RPBE-D3//r2SCAN+rVV10 run on ZnEt2 adsorbed on Ge(111), with one Cl on each top Ge atom, coverage 0.80 per nm², reacted: split into ZnC2H5Cl (with Cl from the surface, unbound) and C2H5 (on Ge), 1 Zn-C bond opened (remark: not checked against measurements; other products may be lower) finished: E_ads for reactive adsorption from the gas phase (negative if exothermic) = -1.32 eV
HSE06-D3//r2SCAN+rVV10 run on atomic N adsorbed on GaN(0001), with H on three in four of the top Ga atoms, coverage 0.95 per nm², reacted: NH2 (with H2 from the surface, on Ga) (remark: not checked against measurements; the slab has an unscreened polarization field; other products may be lower) finished: E_ads for reactive adsorption from the gas phase (negative if exothermic) = -4.96 eV
r2SCAN+rVV10 run on WCl6/monoclinic HfO2(-111) adsorption system, bare surface, coverage 0.76 per nm², reacted: split into WCl5 (on Hf and O) and Cl (on Hf), 1 W-Cl bond opened (remark: not checked against measurements; other products may be lower) finished: E_ads for reactive adsorption from the gas phase (negative if exothermic) = -3.50 eV
ωB97M-V//r2SCAN+rVV10 run on SiH3(NiPr2) adsorption on clean P6_3mc ZnO(10-10), coverage 0.75 per nm², reacted: split into SiC6H16N (on O and Zn) and H (on Zn), 1 Si-H bond opened (remark: not checked against measurements; other products may be lower) finished: E_ads for reactive adsorption from the gas phase (negative if exothermic) = -2.70 eV
RPBE-D3//r2SCAN+rVV10 run on Si2H6 adsorbed on bare β-Si3N4(0001), coverage 0.67 per nm², reacted: split into SiH2 (on N and Si), H (on Si) and SiH3 (on N and Si), 1 Si-H and 1 Si-Si bonds opened (remark: not checked against measurements; the surface is metastable, as it has a lower form; other products may be lower) finished: E_ads for reactive adsorption from the gas phase (negative if exothermic) = -6.09 eV
rev-vdW-DF2//r2SCAN+rVV10 run on HBr on clean, adsorbate-free zinc-blende ZnS(110), coverage 0.82 per nm², reacted: split into Br (on Zn) and H (on S), 1 Br-H bond opened (remark: the same calculation in r2SCAN+rVV10 missed its lab check; other products may be lower) finished: E_ads for reactive adsorption from the gas phase (negative if exothermic) = -0.59 eV
ωB97M-V//r2SCAN+rVV10 run on BF3 adsorbate on the clean (110) face of rutile-structured SnO2, coverage 0.78 per nm², reacted: split into BF2 (on O and Sn) and F (on Sn), 1 B-F bond opened (remark: not checked against measurements; depends on the slab's thickness; other products may be lower) finished: E_ads for reactive adsorption from the gas phase (negative if exothermic) = -2.34 eV
HSE06-D3//r2SCAN+rVV10 run on SiH3(NiPr2) adsorbed on Si0.5Ge0.5(100)-(2×1), with one Cl on each dimer atom, coverage 0.82 per nm², reacted: split into SiC6H16NCl (with Cl from the surface, unbound) and H (on Ge), 1 Si-H bond opened (remark: not checked against measurements; one random arrangement of the alloy; other products may be lower) finished: E_ads for reactive adsorption from the gas phase (negative if exothermic) = -1.07 eV